DFT results

formula  space group  system  functional  remark  surface energy [J/m²]
HfZrSb  Pnma  (001) surface  r2SCAN meta-GGA  -  1.49
Al2BaCu3(131) slab  #65  -  r2SCAN meta-GGA  perhaps lowered by a distortion  0.82
BiO19Ta7(10-10) slab  #188  -  r2SCAN meta-GGA  -  1.13
Ba3Ir2MgO9(11-20) slab  #194  -  r2SCAN meta-GGA  -  0.92
Co4Ge7Ti4(321) slab  #139  spin-paired calculation  r2SCAN meta-GGA  -  1.76
Ti2Ge  Pnma  (012) surface  r2SCAN meta-GGA  -  1.94
BCLuNi(110) slab  #129  spin-paired calculation  r2SCAN meta-GGA  -  1.79
As2O8PbSr2(11-23) slab  #166  -  r2SCAN meta-GGA  -  0.67
Au3Hf(011) slab  #59  -  r²SCAN+rVV10  -  1.62
MgNiTi(001) slab  #129  spin-paired calculation  r2SCAN meta-GGA  -  0.78
Tc2WZr(111) slab  #225  -  r2SCAN meta-GGA  -  3.04
Zr5Ge3B  P63/mcm  (10-12) surface  r2SCAN meta-GGA  -  1.89